Computed values

Within r²SCAN, for the best-conducting or the mean polarisation, SrNd2B15H2 (#123) is found to have a lowest plasmon resonance energy (max-conductivity or avg. polarization) of 1.77 eV.

Ca4BiSb3 (Pm-3m) was studied in r²SCAN, for the best-conducting or the mean polarisation (remark: above a zero of ε1 at 0.94 eV that is too damped to count), where its lowest plasmon resonance energy (max-conductivity or avg. polarization) equals 2.14 eV.

Within r²SCAN, for the best-conducting or the mean polarisation, Li3MgHf8Zr4N16 (#123) is found to have a lowest plasmon resonance energy (max-conductivity or avg. polarization) of 2.07 eV.

Within r²SCAN, for the best-conducting or the mean polarisation, La5CuGeS4 (#160) (remark: above a zero of ε1 at 1.83 eV that is too damped to count) is found to have a lowest plasmon resonance energy (max-conductivity or avg. polarization) of 12.00 eV.

Within r²SCAN, for the best-conducting or the mean polarisation, Sc17CO6N10 (#12) is found to have a lowest plasmon resonance energy (max-conductivity or avg. polarization) of 1.93 eV.

Within r²SCAN, for the best-conducting or the mean polarisation, CsCuScTe3 (Cmcm) (remark: above a zero of ε1 at 1.45 eV that is too damped to count) is found to have a lowest plasmon resonance energy (max-conductivity or avg. polarization) of 11.27 eV.

Within r²SCAN+rVV10, for the best-conducting or the mean polarisation, CaY3BiSe3 (#221) is found to have a lowest plasmon resonance energy (max-conductivity or avg. polarization) of 1.69 eV.

Within r²SCAN, for the best-conducting or the mean polarisation, Ca5Sm2Rh (#166) is found to have a lowest plasmon resonance energy (max-conductivity or avg. polarization) of 9.62 eV.

Sc6Sb2TeI6 (P-3m1) was studied in r²SCAN, for the best-conducting or the mean polarisation (remark: above a zero of ε1 at 1.22 eV that is too damped to count), where its lowest plasmon resonance energy (max-conductivity or avg. polarization) equals 16.43 eV.

La2TeBr2 (#166) was studied in r²SCAN+rVV10, for the best-conducting or the mean polarisation (remark: above a zero of ε1 at 1.58 eV that is too damped to count), where its lowest plasmon resonance energy (max-conductivity or avg. polarization) equals 2.51 eV.

Within r²SCAN, for the best-conducting or the mean polarisation, MgZr3Ni8 (#160) (remark: above a zero of ε1 at 0.53 eV that is too damped to count) is found to have a lowest plasmon resonance energy (max-conductivity or avg. polarization) of 15.15 eV.

NiAs-type NiTe (P63/mmc) was studied in r²SCAN+rVV10, for the best-conducting or the mean polarisation (remark: above a zero of ε1 at 2.67 eV that is too damped to count), where its lowest plasmon resonance energy (max-conductivity or avg. polarization) equals 5.71 eV.

Within r²SCAN, for the best-conducting or the mean polarisation, SrY3Te4 (#166) is found to have a lowest plasmon resonance energy (max-conductivity or avg. polarization) of 1.96 eV.

Within r²SCAN, for the best-conducting or the mean polarisation, CsAu4 (#187) is found to have a lowest plasmon resonance energy (max-conductivity or avg. polarization) of 5.05 eV.

Within r²SCAN, for the best-conducting or the mean polarisation, Ba2GaBi2P2 (#66) is found to have a lowest plasmon resonance energy (max-conductivity or avg. polarization) of 2.25 eV.

Sn2TaSe2 (#194) was studied in r²SCAN, for the best-conducting or the mean polarisation (remark: above a zero of ε1 at 4.21 eV that is too damped to count), where its lowest plasmon resonance energy (max-conductivity or avg. polarization) equals 18.34 eV.

Within r²SCAN, for the best-conducting or the mean polarisation, Y3GeSi5 (P-62m) is found to have a lowest plasmon resonance energy (max-conductivity or avg. polarization) of 15.83 eV.

BiHg2TaO3F3 (#7) was studied in r²SCAN+rVV10, for the best-conducting or the mean polarisation, where its lowest plasmon resonance energy (max-conductivity or avg. polarization) equals 2.33 eV.

Within r²SCAN, for the best-conducting or the mean polarisation, Y2Te7 (#63) (remark: above a zero of ε1 at 2.65 eV that is too damped to count) is found to have a lowest plasmon resonance energy (max-conductivity or avg. polarization) of 16.52 eV.

Within PBEsol, for the best-conducting or the mean polarisation, Ca4LaIr (I4/m) (wavelength: 633, thickness: 10) (remark: above a zero of ε1 at 0.68 eV that is too damped to count) is found to have a lowest plasmon resonance energy (max-conductivity or avg. polarization) of 10.09 eV.

Within r²SCAN, for the best-conducting or the mean polarisation, NaCl-type LaTe (remark: above a zero of ε1 at 2.20 eV that is too damped to count) is found to have a lowest plasmon resonance energy (max-conductivity or avg. polarization) of 10.17 eV.

Ca2Tm5S8 (#139) was studied in r²SCAN, for the best-conducting or the mean polarisation, where its lowest plasmon resonance energy (max-conductivity or avg. polarization) equals 1.87 eV.